* (11-20)-oriented hexagonal TiZrAs2 surface (P6_3mc, #186), 7.4-Å-thick slab: r²SCAN mean NN distance 2.520 Å, slab thickness d between the centres of the outermost atoms 6.128 Å, min. internuclear distance 2.432 Å
* (010)-oriented orthorhombic CoRu2Sc3 surface (Cmmm, #65), 19.9-Å-thick slab: r²SCAN mean NN distance 2.702 Å, slab thickness d between the centres of the outermost atoms 17.81 Å, min. internuclear distance 2.672 Å
* Mg3RhAg2 (P4/mmm), (110) surface, 11.2 Å film: r²SCAN mean NN distance 2.736 Å, slab thickness d between the centres of the outermost atoms 9.062 Å, min. internuclear distance 2.595 Å
* (10-10)-oriented hexagonal AlTaTi surface (P6_3/mmc, #194), 3.9-Å-thick slab: r²SCAN mean NN distance 2.636 Å, slab thickness d between the centres of the outermost atoms 2.745 Å, min. internuclear distance 2.590 Å
* AuI (C2/m), sheet, 4 layers: rVV10 mean NN distance 2.669 Å, out-of-plane distance between the outermost atoms 22.76 Å, average interlayer spacing 6.337 Å
* Ni4Co4Mn, (100)-oriented slab, about 11 Å thick, orientation given in the ordered crystal's axes, with platinum in place of the outermost nickel: GGA-PBEsol mean NN distance 2.398 Å, out-of-plane distance between the outermost atoms 10.19 Å, distance from a substituted site to the nearest host atom in the film 2.416 Å
* (110)-oriented cubic AlMo2Ti surface (F-43m, #216), 4.4-Å-thick slab: r²SCAN mean NN distance 2.518 Å, slab thickness d between the centres of the outermost atoms 2.754 Å, min. internuclear distance 2.463 Å
* (100)-oriented tetragonal Au2RhSc surface (I-4m2, #119), 8.1-Å-thick slab: r²SCAN mean NN distance 2.729 Å, slab thickness d between the centres of the outermost atoms 6.332 Å, min. internuclear distance 2.669 Å
* (110)-oriented polar orthorhombic HfO2 surface (Pca2_1, #29), 10.9-Å-thick slab: HSE mean NN distance 2.040 Å, slab thickness d between the centres of the outermost atoms 9.389 Å, min. internuclear distance 1.940 Å
* (100)-oriented monoclinic Sn2Pb3S5 surface (C2/m, #12), 10.6-Å-thick slab: HSE mean NN distance 2.671 Å, slab thickness d between the centres of the outermost atoms 10.26 Å, min. internuclear distance 2.497 Å
* (10-10)-oriented rhombohedral Pt2V3Nb3 surface (R32, #155), 6.1-Å-thick slab: r²SCAN mean NN distance 2.533 Å, slab thickness d between the centres of the outermost atoms 4.842 Å, min. internuclear distance 2.431 Å
* Sn, (110)-oriented slab, thickness ~8 Å, Ge replacing the outermost Sn atoms: GGA-PBEsol mean NN distance 2.956 Å, out-of-plane distance between the outermost atoms 7.016 Å, distance from a substituted site to the nearest host atom in the film 2.798 Å
* (110)-oriented monoclinic HfCu2S3 surface (C2/m, #12), 3.6-Å-thick slab: r²SCAN mean NN distance 2.218 Å, slab thickness d between the centres of the outermost atoms 4.086 Å, min. internuclear distance 2.164 Å
* (110)-oriented tetragonal Zr4CN3 surface (P4/mmm, #123), 6.9-Å-thick slab: r²SCAN mean NN distance 2.237 Å, slab thickness d between the centres of the outermost atoms 4.805 Å, min. internuclear distance 2.157 Å
* (001)-oriented cubic Al2Mo3C surface (P4_132, #213), 5.1-Å-thick slab: r²SCAN mean NN distance 2.232 Å, slab thickness d between the centres of the outermost atoms 4.197 Å, min. internuclear distance 2.008 Å
* Pt7Ag5 (P2/m), (100) surface, 11.9 Å film: r²SCAN mean NN distance 2.747 Å, slab thickness d between the centres of the outermost atoms 10.39 Å, min. internuclear distance 2.670 Å
* (101)-oriented tetragonal CuAu2Sc3 surface (P4/mmm, #123), 12.6-Å-thick slab: r²SCAN mean NN distance 2.776 Å, slab thickness d between the centres of the outermost atoms 11.56 Å, min. internuclear distance 2.671 Å
* (110)-oriented tetragonal CuNaC2 surface (P4/mmm, #123), 15.8-Å-thick slab: HSE mean NN distance 1.763 Å, slab thickness d between the centres of the outermost atoms 13.52 Å, min. internuclear distance 1.239 Å
* (0001)-oriented rhombohedral Mo2WV2 surface (R-3m, #166), 13.3-Å-thick slab: r²SCAN mean NN distance 2.530 Å, slab thickness d between the centres of the outermost atoms 11.90 Å, min. internuclear distance 2.350 Å
* (001)-oriented tetragonal CaCs2F4 surface (I4/mmm, #139), 22.1-Å-thick slab: HSE mean NN distance 2.482 Å, slab thickness d between the centres of the outermost atoms 19.45 Å, min. internuclear distance 2.235 Å
* (100)-oriented tetragonal PdSr3Ba surface (I4mm, #107), 6.0-Å-thick slab: r²SCAN mean NN distance 2.964 Å, slab thickness d between the centres of the outermost atoms 3.651 Å, min. internuclear distance 2.879 Å
* (10-11)-oriented rhombohedral HoOF surface (R-3m, #166), 6.4-Å-thick slab: GGA-PBEsol mean NN distance 2.183 Å, slab thickness d between the centres of the outermost atoms 5.577 Å, min. internuclear distance 2.134 Å
* YbAuSb (P63mc), (10-10) surface, 16.1 Å film: r²SCAN mean NN distance 2.844 Å, slab thickness d between the centres of the outermost atoms 15.04 Å, min. internuclear distance 2.700 Å
* KLi2Sb, (010) film, about 14 Å thick (on the ordered crystal's own axes), with Na for the outermost Li: GGA-PBEsol mean NN distance 2.953 Å, out-of-plane distance between the outermost atoms 14.12 Å, distance from a substituted site to the nearest host atom in the film 2.977 Å
* (001)-oriented monoclinic Ga4SiO8 surface (C2/m, #12), 15.1-Å-thick slab: HSE mean NN distance 1.817 Å, slab thickness d between the centres of the outermost atoms 14.39 Å, min. internuclear distance 1.725 Å
* GaAl3N2P2 (Cm), (010) surface, 8.6 Å film: r²SCAN mean NN distance 1.983 Å, slab thickness d between the centres of the outermost atoms 8.026 Å, min. internuclear distance 1.798 Å
* (10-11)-oriented rhombohedral Cu2NiCo2 surface (R-3m, #166), 8.5-Å-thick slab: r²SCAN mean NN distance 2.427 Å, slab thickness d between the centres of the outermost atoms 7.689 Å, min. internuclear distance 2.366 Å
* triclinic CoAuF6 (P-1, #2), 2D sheet, 1L: r²SCAN+rVV10 mean NN distance 1.864 Å, out-of-plane distance between the outermost atoms 2.836 Å, unit cell dimension a 4.578 Å, b 5.490 Å
* RhNb, (001)-oriented slab, thickness ~11 Å, Zr replacing the outermost Nb atoms: GGA-PBEsol mean NN distance 2.680 Å, out-of-plane distance between the outermost atoms 9.299 Å, distance from a substituted site to the nearest host atom in the film 2.710 Å
* SnO (P212121), (010) surface, 10.9 Å film: HSE mean NN distance 2.042 Å, slab thickness d between the centres of the outermost atoms 10.15 Å, min. internuclear distance 1.972 Å
* (10-10)-oriented hexagonal Sn2Ga3PtY3 surface (P-62m, #189), 6.3-Å-thick slab: r²SCAN mean NN distance 2.785 Å, slab thickness d between the centres of the outermost atoms 4.755 Å, min. internuclear distance 2.688 Å
* CaYAuSn (F-43m), (110) surface, 5.2 Å film: r²SCAN mean NN distance 2.958 Å, slab thickness d between the centres of the outermost atoms 3.304 Å, min. internuclear distance 2.856 Å